Computed values

regular Si atom (as a self-trapping site) near the interface of HfO2/SiO2 on Si0.75Ge0.25(001) strained to Si, 0.9 Å into the amorphous SiO2 from interface 3, the second interface of SiO2 with HfO2, at a site bonded to 4 O, Fermi level at the VBM of Si0.75Ge0.25 / HISS (remark: one site in one model; not checked against measurements) / formation energy from the neutral site as built (charge 0): 0.00 eV
perovskite SrTiO3 with 1 Sr replaced by La and 1 Ti by Al in a supercell of 4 formula units, (001) film, -1% biaxial misfit strain, most stable of the configurations tested, P2 phase, pseudocubic frame with a ≤ b, mechanically clamped single domain at 0 K / GGA-PBEsol (remark: the same calculation in r2SCAN+rVV10 missed its lab check; for one orientation of the dopants; omits the quantum motion that keeps real SrTiO3 non-polar) / mean static permittivity: 124 / static permittivity normal to the film: 74.5 / static permittivity along a: 84.8 / static permittivity along b: 213 / static permittivity along c: 74.5
CoSi2 (Fm-3m), free-standing wire, 0.62 nm across and running along [110],, 9 atoms/cell, cell formula Co3Si6 / RPBE on rescaled r2SCAN geometries (remark: functionals differ widely on its moments) / density of states at the Fermi level: 0.680 states/(eV atom)
CH3N(CH)NH2* dissociation into CH3NCH* and NH2* on Ru(0001) / RPBE//rev-vdW-DF2 (remark: not checked against measurements) / reaction energy (each species adsorbed separately): -1.69 eV
a-InGaZnO (In:Ga:Zn = 3:1:1), In atom (bonded to 6 O; to 5 O without the defect; 3.37 Å from the defect) at an O vacancy (charge 0; the missing O was bonded to 3 In and 1 Ga; nearest metals Ga at 1.6 Å, In at 1.8 Å, In at 2.4 Å, In at 2.7 Å and In at 3.4 Å) / HSE06 on r2SCAN geometries (remark: such values missed their lab check, which had only other elements; a learned potential made the glass) / quadrupole coupling C_Q of ¹¹⁵In: 214 MHz
InGaZnO4 in the amorphous phase, O atom (bonded to 4 Zn; 2.98 Å from the defect) at an O vacancy holding one H (charge +1; as H on metal; the missing O was bonded to 3 In and 1 Zn; nearest metals In at 2.1 Å, In at 2.3 Å, In at 2.4 Å, Zn at 2.4 Å and Zn at 3.0 Å) / HSE06 on r2SCAN geometries (remark: such values missed their lab check; a learned potential made the glass) / quadrupole coupling C_Q of ¹⁷O: 3.72 MHz
aqueous Ge-O scission with F⁻ as the etching species (Ge(OH)3-OGeH3 cluster for GeO2), associative attack at 1 molar etchant, with 3 more water molecules included explicitly / ωB97M-V/C-PCM//B3LYP-D4 (remark: this method missed its lab check) / Gibbs energy of the product complex relative to the separated reactants (25 °C): 15.6 kJ/mol
clean (111) facet of Cu, reaction Ru(tmm)(CO)3 → Ru(CO)3* + tmm* (Ru(tmm)(CO)3 = tricarbonyl(trimethylenemethane)ruthenium) at a full inhibitor layer of aniline (bound by aniline → C6H6N* + ½ H2; 5.4 per nm²), less one molecule per cell,, supercell area of 1.48 nm² / optB88-vdW//r2SCAN+rVV10 (remark: not checked against measurements; the top may be a constrained point on the way into the layer) / transition-state energy (relative to the separated reactants): 2.40 eV / activation barrier (from the adsorbed state): 3.03 eV / shift of the transition-state energy by the inhibitor (inhibited less uninhibited surface, each at its best site): 2.50 eV
gas-phase dissociative ionization e⁻ + AlMe(NMe3) → Al(NMe3) + CH3⁺ + 2 e⁻ / CCSD(T)//ωB97X-D3(BJ) (remark: not checked against measurements) / thermochemical threshold energy at 0 K: 12.78 eV
(0001) surface of β-Si3N4 covered by 6.0 NH2 and 6.0 NH per nm², reaction N-HfCl3* + N2H4 → N-HfCl2(NHNH2)* + HCl (co-reactant's ligand exchange; following N-H* + HfCl4 → N-HfCl3* + HCl; the grafted Hf is bonded to one N and three NH2 of the surface), surface supercell of 1.50 nm² / RPBE//r2SCAN+rVV10 (remark: not checked against measurements) / adsorption energy before reaction (negative if bound): -0.11 eV / reaction energy (from the separated reactants to the separated products): 1.17 eV / reaction energy (from the separated reactants to the separated products, at the best site found): 1.11 eV / reaction energy (from the separated reactants to the adsorbed products, before desorption): 0.97 eV / desorption energy of the gaseous product: 0.20 eV
non-crystalline In-Ga oxide of metal composition In:Ga = 1:1, nearest metal to an H on metal at an O vacancy holding one H (charge +1) / r2SCAN ΔSCF (remark: not checked against measurements; a learned potential made the glass; without the cell's charged background, about 0.2 eV higher per unit of positive charge; some sites include a lasting rearrangement of the glass) / core-level Ga 2p binding-energy shift (relative to its element's mean in the defect-free film, mean over 8 sites where that is Ga): 0.04 eV / core-level Ga 2p binding-energy shift (relative to its element's mean in the defect-free film, lowest of 8 sites where that is Ga): -0.26 eV / core-level Ga 2p binding-energy shift (relative to its element's mean in the defect-free film, highest of 8 sites where that is Ga): 0.30 eV / core-level Ga 2p binding-energy shift (relative to its element's mean in the defect-free film, mean over the 4 sites where it's bonded to 3 O and 1 H): 0.01 eV / core-level Ga 2p binding-energy shift (relative to its element's mean in the defect-free film, mean over the 4 sites where it's bonded to 4 O and 1 H): 0.06 eV / core-level In 3d binding-energy shift (relative to its element's mean in the defect-free film, mean over 4 sites where that is In): 0.09 eV
hydroxylated α-Al2O3(0001) with 15.3 bridging OH/nm², reaction (O)2AlCl* + H2O → (O)2Al(OH)* + HCl (co-reactant's ligand exchange; following O-H* + AlCl3 → O-AlCl2* + HCl and then O-H* + O-AlCl2* → (O)2AlCl* + HCl; the grafted Al is bonded to two O and one OH of the surface), surface supercell of 1.37 nm² / RPBE//r2SCAN+rVV10 (remark: r2SCAN+rVV10 missed its lab check on barriers; the saddle may be that of another motion) / activation barrier (from the adsorbed state): 0.48 eV / transition-state energy (relative to the separated reactants): 0.21 eV / reverse barrier (from an intermediate): 0.31 eV / overall barrier (largest rise from any state to a later one, desorption included): 0.78 eV
substitutional N at the O site in amorphous Ga2O3, at an O site with original Ga–O bond lengths of 1.81, 1.87 and 1.92 Å / DD-PBE0 (remark: a learned potential made the glass; not checked against measurements, and a related check on crystals missed; one site in one model) / transition level below conduction band (+1/-1): 2.27 eV / transition level above valence band (+1/-1): 2.61 eV
the gas-phase silylation MoCp(CO)2(NO) + SiH4 → Mo(SiH3)(CO)2(NO) + CpH / ωB97X-D3(BJ) / Mo-Si distance (new bond in the first product): 2.42 Å / Mo-Si Mayer bond order (new bond in the first product): 0.96 / Hirshfeld charge on the Mo in the first product: 0.34 e / H-C distance (new bond in the second product): 1.11 Å / H-C Mayer bond order (new bond in the second product): 0.92
hydrogen-passivated (2×1) reconstruction of the silicon (001) surface, outside the reaction site, reaction SiH2(g) → SiH2* (addition to dangling bonds; the Si atom bridges the two sites) at the two atoms of one dimer (bare Ge and bare Ge), surface supercell of 2.36 nm² / r2SCAN+rVV10 (remark: a structure isn't fully relaxed; other bonds change too; the product isn't quite the equation's) / zero-point correction to the reaction energy (from the separated reactants to the product): 0.11 eV
SOCl2⁺ → O⁺ + SCl2 in the gas phase / ωB97M-V//ωB97X-D3(BJ) (remark: not checked against measurements) / dissociation energy at 0 K: 7.38 eV
polar orthorhombic (space group No. 29, Pca2_1) HfO2 containing Mo on 12.5% of cation sites and compensating cation-site vacancies on 6.25% of cation sites, fully relaxed, one Hf26Mo4O64 special quasirandom structure (SQS), single-domain, x_1 along the long axis and x_3 along P, with P referenced to fluorite / HSE (remark: not checked against measurements; functionals disagree widely) / piezoelectric constant d33,f of a clamped film (along c): -3.21 pm/V
aqueous 1:1 reaction of [Au(H2O)4]³⁺ with the SO4²⁻ anion yielding [Au(SO4)(H2O)3]⁺ plus H2O, ligand, in any protonation state: sulfate / ωB97M-V/SMD//B3LYP-D4 with 12 explicit outer waters (remark: this method missed its lab check; the method's mean absolute error on like measurements is 1.8 log units) / log10 of the binding constant at 25 °C: 8.0 / standard Gibbs energy of reaction at 25 °C: -45.9 kJ/mol
La on Ru's site in a stack of amorphous HfO2 between Ru(0001) electrodes, at interface 1, 1.0 Å away from the last atomic plane of the electrode, bonded to 1×Hf and 9×Ru, 10.5×10¹³ cm⁻² / GGA-PBEsol (remark: one site in one model; the defect moves or rebonds away from this site) / Bader charge of the La atom: 1.37 e
Ge, substitutional copper dopant (Cu_Ge), spin-polarized, total moment 2 μB at charge state -1 and 1 μB at charge state -2 / r²SCAN (remark: the spin is unsure; depends on the cell's size; this method missed its lab check) / transition level above valence band (-1/-2): 0.30 eV / transition level below conduction band (-1/-2): 0.14 eV [lab value: Ge (Fd-3m): defect level above the valence band 330 meV, or 0.33 eV (single crystal, for Cu, acceptor, -/-- transition), defect level below the conduction band 0.26 eV (for Cu, acceptor, substitutional, 2-/3-, Hall vs temperature)]
reactant complex of the gas-phase abstraction Ni(tmeda)Cl2 + H → Ni(CH3N(CH3)CH2CHN(CH3)CH3)Cl2 + H2, doublet; tmeda: tetramethylethylenediamine / ωB97X-D3(BJ) / C-H distance (bond that the reaction breaks): 1.10 Å / C-H Mayer bond order (bond that the reaction breaks): 0.91 / H-H distance (bond that the reaction forms): 4.13 Å / H-H Mayer bond order (bond that the reaction forms): 0.00
bilayer of a-HfO2 on top of a-Al2O3, O atom (bonded to 1 Al at 1.83 Å and 2 Hf at 2.09 to 2.13 Å; 2.8 Å from the defect's centre; 1.7 Å into the amorphous HfO2 from the interface) at an O vacancy (charge 0; 3.1 Å into the amorphous HfO2 from the interface) in a stack / PBEsol ΔSCF on HSE06 geometries (remark: atoms' shifts narrowly missed their lab check; one small model of the interface) / core-level O 1s binding-energy shift (relative to the same atom without the defect): 0.07 eV / initial-state part of the O 1s shift (relative to the same atom without the defect): 0.19 eV / final-state (screening) part of the O 1s shift (relative to the same atom without the defect): -0.12 eV
Co(CH2CHCH2)(CO)2 adsorbed on Co/Si-terminated CoSi(100) / optB88-vdW//rev-vdW-DF2 (remark: the same calculation in rev-vdW-DF2 missed its lab check) / formation energy (against Co(s), CH4(g), H2O(g) and H2(g)): 4.28 eV
Si2N2O (Cmc21), vacancy of N, in its lowest form at each charge / HSE (remark: the same atoms are lower as another defect; the supercell may bias an open shell's anisotropy; not checked against measurements) / lowest principal value of the elastic dipole (positive if it expands the crystal) (charge 0): -14.5 eV / middle principal value of the elastic dipole (positive if it expands the crystal) (charge 0): -0.3 eV / highest principal value of the elastic dipole (positive if it expands the crystal) (charge 0): 3.5 eV